Computed values

Compound, Space group, Method, Remark, Result
AlOsVTi, "F-43m, cubic", r2SCAN meta-GGA, -, shear modulus 92 GPa; Young's modulus 237 GPa
(001) TiK3Te3 surface, "Cmce, orthorhombic", r2SCAN+rVV10, -, surface energy 0.2 J/m2
V2TiS7, "P-1, triclinic", HSE06+D3, the magnetic order is undecided, largest atomic moment 1.37 μB; magnetisation 0.07 T
Co2B6O9F3(NO3), R3, r2SCAN+U+rVV10, -, shear modulus 32 GPa; Young's modulus 84 GPa
GaCoIr2, "Fm-3m, cubic", r2SCAN meta-GGA, -, gain of a spin spiral over the lowest collinear order 0.0 meV per magnetic atom; twist of the spin spiral 0 ° per nm; angle from collinear of the spiral's nearest spins that turn 0.00 °; share of a twist's cost that competing couplings take away 15 %
β-V2N, P-31m, isotropic Eliashberg theory in r2SCAN, -, superconducting temperature by isotropic Eliashberg theory in r2SCAN 1.1 K
NiCo3Mn4, "P4/mmm, tetragonal", r2SCAN meta-GGA, -, bulk modulus 137 GPa
VPdCuP2, P-4m2, r2SCAN+rVV10, -, energy of formation -0.4 eV/atom